Calculated properties

hybrid DFT (HSE06) gives In substituting for Al near the a-Al2O3/a-InGa3Zn2O8 interface (1.3 Å from interface 2 in a-Al2O3, coordinated by 4 O) (remark: one site in one model; shallow levels aren't counted) a stable charge state across the a-InGa3Zn2O8 band gap of 0.00 e.